DFT results

| Formula | Space group | Functional | Remark | E_form [eV per atom] |
|---|---|---|---|---|
| Pt4Cu5Al3 | P3m1 | MACE-MPA-0 (machine-learned potential) | - | -0.48 |
| RuCo3Al4 | P4/mmm | SCAN | doubtful: it includes the strain energy of another functional's geometry | -0.71 |
| BeHgSi2As4 | I-4 | MACE-MPA-0 (machine-learned potential) | - | -0.06 |
| RuCo2NiRh2Al6 | #25 | PET-OMat-S (machine-learned potential) | - | -0.78 |